Compound; Space group; System; Functional; Remark; Result
bare TiN(100); -; N atom (bonded to 2 H and C, and to Ti of the surface) of intact adsorbed BuNH2, coverage 0.86 per nm²; r2SCAN ΔSCF on r2SCAN+rVV10 geometries; "its lab check passed, but had no case like this; the hole is probably overscreened in this small cell"; "core-level N 1s binding energy (from the Fermi level, calibrated to one measured line) 400.81 eV; core-level N 1s binding-energy shift (relative to the substrate's own line) 3.60 eV; final-state (screening) part of the N 1s shift (relative to the substrate's own line) 1.84 eV"
densified form of amorphous SiO2; -; one CO2 molecule, at one cell's lowest site, centred 2.01 Å from the nearest atom of the undisturbed glass, closest contact C to O 2.47 Å; PBE0-D3(BJ) on r2SCAN+rVV10 geometries; "not checked against measurements; the glass is a bond-switching model"; solution energy (from the free gas, negative if bound) 0.42 eV
clean W(110) surface; -; "reaction [C2H5O]* + MoOCl4 → Cl* + [C2H5O]MoOCl3 at a full inhibitor layer of ethanol (bound by EtOH → C2H5O* + ½ H2; 6.7 per nm²), 1.48 nm² cell, gas at 10 Pa"; transition-state theory on r2SCAN+rVV10; "not checked against measurements; a lower path may exist; each molecule is taken to wait as the bound ion; other bonds change too; the adsorbed precursor is ionized, so this holds only at about one per cell; with estimated vibrations"; "log10 of the net rate per site in s⁻¹, ignoring competing reactions (250 °C) -0.9; log10 of the net rate per site in s⁻¹, ignoring competing reactions (400 °C) 3.3; log10 of the net rate per site in s⁻¹, ignoring competing reactions (550 °C) 4.1"
hydroxylated m-ZrO2(-111) with 4.5 × 10¹⁴ bridging OH/cm²; -; "reaction C4H9S* → C4H8 + S* + H* at a full inhibitor layer of butanethiol (bound by BuSH + OH* → C4H9S* + H2O; 3.0 per nm²), 1.33 nm² cell"; transition-state theory on ωB97M-V//r2SCAN+rVV10; "r2SCAN+rVV10 missed its lab check on layers' densities and losses; the loss may only thin the layer; with estimated vibrations"; "log10 of the net rate per site in s⁻¹, ignoring competing reactions (150 °C) -15.5; log10 of the net rate per site in s⁻¹, ignoring competing reactions (250 °C) -10.0; log10 of the net rate per site in s⁻¹, ignoring competing reactions (350 °C) -6.3; log10 of the net rate per site in s⁻¹, ignoring competing reactions (450 °C) -3.6"
amorphous In-Ga-Zn-O (In:Ga:Zn = 3:1:2); -; O atom (bonded to 3 In and 1 Zn at 1.96 to 2.27 Å), defect-free, quenched sample 1; HSE06 on r2SCAN geometries; "such values missed their lab check; a learned potential made the glass"; quadrupole coupling C_Q of ¹⁷O -1.37 MHz
the aqueous cleavage of the Si-O bond of Si(OSiH3)3-OSiH3 (a cluster model of SiO2) by H3PO4; -; 3 further explicit waters, etchant at 1 mol/L, associative path; PBE0-D3(BJ)/SMD//B3LYP-D4; "this method missed its lab check; the change with temperature is unreliable"; "log10 of the Eyring rate per bond in s⁻¹ (80 °C, 1 mol/L of etchant) -0.6; log10 of the Eyring rate per bond in s⁻¹ (160 °C, 1 mol/L of etchant) -0.3"
InGaZnO4 in the amorphous phase; -; "O atom (bonded to 2 In and 1 Ga; to 3 In and 1 Ga without the defect; 3.82 Å from the defect) at interstitial H (charge -1; as a hydroxyl; nearest metals Ga at 2.2 Å, Ga at 2.5 Å, Ga at 2.7 Å, Zn at 2.8 Å and In at 3.0 Å)"; HSE06 on r2SCAN geometries; "such values missed their lab check; a learned potential made the glass; metals trap two of the electrons, and in HSE06 such forms are almost never as stable as charge +1; includes a lasting rearrangement of the glass"; quadrupole coupling C_Q of ¹⁷O 5.62 MHz
H-passivated Si(001)-(2×1); -; "reaction Si3H8(g) + H* → Si2H5* + SiH4(g) (exchange with a surface group; the molecule's Si atom gives one of its own H atoms to the leaving group, and takes the surface's) at a surface Ge atom next to Ge, 2.36 nm² cell"; r2SCAN+rVV10; not checked against measurements; "adsorption energy before reaction (negative if bound) -0.43 eV; reaction energy (from the separated reactants to the separated products) -0.50 eV; reaction energy (from the separated reactants to the adsorbed products, before desorption) -0.71 eV; desorption energy of the gaseous product 0.21 eV"
BCl3 on clean Si(100)-p(2×2) with buckled dimers; -; coverage 0.85 per nm², intact; ωB97M-V//r2SCAN+rVV10; "the same calculation in r2SCAN+rVV10 missed its lab check; at best metastable, as a reacted form is lower in r2SCAN+rVV10"; adsorption energy (negative if bound) -1.18 eV
wurtzite AlN alloyed with Zn and Si at 16.7% and 16.7% of the cation sites, respectively; -; stress-free, one quasi-random Al32Zn8Si8N48 cell, single domain; HSE06 hybrid DFT; the same calculation in r2SCAN+rVV10 missed its lab check; "piezoelectric constant d33 4.2 pm/V; piezoelectric constant d31 -1.9 pm/V; piezoelectric constant d15 -2.8 pm/V; piezoelectric constant d33,f of a clamped film (along c) 3.14 pm/V"
P42/mnm SnO2 containing 8.6×10²⁰ Ta atoms/cm³ in place of 3.12% of the Sn atoms; -; periodic array of neutral dopants, at the undoped r2SCAN lattice, no spin-orbit coupling; TASK on r2SCAN geometries; not checked against measurements; "mean energy of the lowest Ta d level in the conduction band (above the valence band edge) 4.00 eV; bottom of the lowest Ta d level in the conduction band (above the valence band edge) 3.93 eV; top of the lowest Ta d level in the conduction band (above the valence band edge) 4.07 eV; filling of the lowest Ta d level in the conduction band 0.0 %; share on Ta of the lowest Ta d level in the conduction band 65 %"
the gas-phase ion-pair formation e⁻ + CrOF → CrF⁺ + O⁻ + e⁻; -; -; CCSD(T)//ωB97X-D3(BJ); "not checked against measurements; some of this molecule's thresholds have a large triples correction"; thermochemical threshold energy at 0 K 11.98 eV
NO on Ru(10-11); -; -; rev-vdW-DF2; this method missed its lab check; "adsorption energy (negative if bound) -3.06 eV; formation energy (against NH3(g), H2O(g) and H2(g)) 1.16 eV"
H-covered 4H-SiC(000-1); -; neutral N atom on C's site, 0.98 nm² cell; rev-vdW-DF2//r2SCAN+rVV10; r2SCAN+rVV10 missed its lab check; "segregation energy from the fifth atomic layer to the third atomic layer (negative if favourable) 0.12 eV; segregation energy from the fifth atomic layer to the top atomic layer, with that site's H gone to the gas as ½ H2 (negative if favourable) -1.39 eV"
α-aluminium trifluoride; R-3c, no. 167; C-on-F substitution (C(F)); G0W0@r2SCAN + r2SCAN relaxation energies; "an unsure finite-size correction; the host's gap may be too narrow; not converged with the cell's size; not checked against measurements"; "transition level above valence band (+3/+2) 4.83 eV; transition level above valence band (+2/+1) 5.28 eV"
Si(001) channel with Al-doped HfO2/SiO2 as gate dielectric; -; "Si atom (bonded to 4 O at 1.57 to 1.69 Å; 1.2 Å into the amorphous SiO2 from the SiO2/HfO2 interface nearest the channel's lower face) in a stack"; r2SCAN ΔSCF on HSE06 geometries; "atoms' shifts narrowly missed their lab check; one small model of the interface; the frozen core made Si's shifts 12% too large in test molecules; includes this model's interface dipole"; core-level Si 2p binding-energy shift (relative to the mean line inside the Si) 3.99 eV
first transition state in the aqueous cleavage of the Si-O bond of Si(OH)3-OH by F⁻ with NH4⁺; -; "3 further explicit waters, etchant at 1 mol/L, its parts already together, associative path; at this point: Si-F forms"; ωB97M-V/SMD//B3LYP-D4; -; "Si-O Wiberg bond order (bond to the leaving group) 0.70; intrinsic atomic orbital charge on the central Si 1.92 e; intrinsic atomic orbital charge on the leaving O -0.90 e; Si-F Wiberg bond order (forming bond) 0.18"
reaction CH2CHC* → CHCHC* + H* on Si-terminated ZrSi2(021) (axes c < a < b); -; -; harmonic transition-state theory on r2SCAN+rVV10//rev-vdW-DF2; the same calculation in rev-vdW-DF2 missed its lab check on barriers; "log10 of the forward rate constant in s⁻¹ (200 °C) 3.2; log10 of the forward rate constant in s⁻¹ (300 °C) 4.9; log10 of the forward rate constant in s⁻¹ (400 °C) 6.1; log10 of the backward rate constant in s⁻¹ (300 °C, per site at unit coverages) -0.9"
wurtzite AlN alloyed with Ca and Sn at 8.33% and 8.33% of the cation sites, respectively; -; stress-free, one quasi-random Al40Ca4Sn4N48 cell; GGA-PBEsol; the same calculation in r2SCAN+rVV10 missed its lab check; electromechanical coupling kt² 8.0 %
H3PO4-mediated Si–N bond hydrolysis in Si(NH2)3–N(CH3)SiH3 (SiCN cluster model) in water; -; 3 further explicit waters, etchant at 1 mol/L, associative path; PBE0-D3(BJ)/SMD//B3LYP-D4; "this method missed its lab check; no saddle was found, so a constrained structure stands in for it"; "Gibbs energy of the first transition state relative to the separated reactants (Si-O forms, 25 °C) -3.7 kJ/mol; Gibbs energy of the ninth transition state relative to the separated reactants (Si-N breaks, 25 °C) -31.4 kJ/mol"
gaseous Ga(OH)3; -; name: trihydroxogallium; binary-encounter-Bethe (BEB) theory on Hartree-Fock orbitals with an ωB97M-V threshold; not checked against measurements; "total electron-impact ionization cross section at 12 eV 0.0278 Å²; total electron-impact ionization cross section at 15 eV 0.503 Å²; total electron-impact ionization cross section at 20 eV 1.92 Å²; total electron-impact ionization cross section at 30 eV 4.32 Å²; total electron-impact ionization cross section at 50 eV 6.74 Å²; total electron-impact ionization cross section at 70 eV 7.65 Å²"
La4Rh3; I-43d; r2SCAN structure; LAK; -; mean Fermi velocity 2.84 ×10⁵ m/s
β-gallium sesquioxide; -; Si–N defect pair (Si(Ga)–N(O)), charge 0, on the O site with 4 Ga at 1.87 to 2.07 Å and the Ga site with 4 O at 1.84 to 1.87 Å, atom: N with 1 Si at 1.70 Å and 3 Ga at 1.98 to 2.05 Å, part of the defect; PBEsol ΔSCF on r2SCAN geometries; such values missed their lab check; core-level N 1s binding-energy shift (relative to N on O's site at charge -1) 0.59 eV
reaction [LaF2(H2O)6]⁺ + F⁻ ⇌ [LaF3(H2O)5] + H2O in aqueous solution; -; -; PBE0-D3(BJ)/SMD//B3LYP-D4 with 12 explicit outer waters; "the same calculation in ωB97M-V/SMD missed its lab check; the method's mean absolute error on like measurements is 2.2 log units"; log10 of the binding constant at 25 °C 1.6
transition state for the gas-phase silylation reaction GeCl4 + SiHCl3 → GeCl3SiCl3 + HCl; -; singlet path; ωB97X-D3(BJ); -; "Ge-Cl distance (breaking bond) 2.53 Å; Ge-Cl Mayer bond order (breaking bond) 0.53; H-Si distance (breaking bond) 1.76 Å; H-Si Mayer bond order (breaking bond) 0.35; Ge-Si distance (forming bond) 2.75 Å; Ge-Si Mayer bond order (forming bond) 0.44"
aqueous cleavage of the Si-H bond of SiH(SiH3)2-H (a cluster model of silicon) by OH⁻ with N(CH3)4⁺; -; 3 further explicit waters, etchant at 1 mol/L, its parts already together, associative path; PBE0-D3(BJ)/SMD//B3LYP-D4; "this method missed its lab check; the change with temperature is unreliable; rough, as its top isn't a saddle"; log10 of the Eyring rate per bond in s⁻¹ (80 °C, 1 mol/L of preassociated etchant) 1.4
hexagonal La2O3; P-3m1; Sn on La's site, charge -1; r2SCAN meta-GGA; such values missed their lab check; "initial-state O 1s binding-energy shift from the perfect crystal (one atom 2.2 Å from the defect's centre) 0.07 eV; initial-state O 1s binding-energy shift from the perfect crystal (mean over 3 atoms 2.3 Å from the defect's centre) -0.05 eV; initial-state O 1s binding-energy shift from the perfect crystal (one atom 3.1 Å from the defect's centre) -0.34 eV; initial-state O 1s binding-energy shift from the perfect crystal (mean over 2 atoms 3.2 Å from the defect's centre) -0.33 eV; initial-state O 1s binding-energy shift from the perfect crystal (one atom 3.8 Å from the defect's centre) -0.09 eV; initial-state O 1s binding-energy shift from the perfect crystal (one atom 5.5 Å from the defect's centre) -0.13 eV"
wurtzite ZnO alloyed with Li and Ga at 8.33% and 8.33% of the cation sites, respectively; -; stress-free, one quasi-random Zn40Li4Ga4O48 cell; HSE06 hybrid DFT; this method missed its lab check; theoretical band gap (counting any defect levels) 2.37 eV
MgAuGa; P-62m; r2SCAN structure; GGA-PBEsol; -; "ballistic conductance per area (across the (0001) plane) 0.541 ×10¹⁵ S/m²; ballistic conductance per area (across the (10-10) plane) 0.482 ×10¹⁵ S/m²; ballistic conductance per area (across the (11-20) plane) 0.484 ×10¹⁵ S/m²; ballistic conductance per area (across the (10-11) plane) 0.567 ×10¹⁵ S/m²"
tantalum heminitride; P-31m, no. 162; Mn diffusion by exchange with a vacancy, on Ta's site, paired with a vacancy of Ta; RPBE on r2SCAN geometries; -; magnetic moment of Mn (in the lowest state) 2.89 μB
3-layer stack of GaSe in AbbA CaaC AccA stacking; -; sites lettered from the bottom, anions in capitals; r2SCAN+rVV10; not checked against measurements; "interlayer binding energy (per interface) 14.97 meV/Å²; electrostatic potential step (vacuum above minus below) 17.0 mV; out-of-plane 2D polarization (positive upward) 0.151 pC/m"
zinc–niobium neutral-atom pair in isolation; -; lowest electronic state found, spin-unrestricted; scalar-relativistic PBE0; unlike r2SCAN's; net number of unpaired spins (1.4 Å apart) 3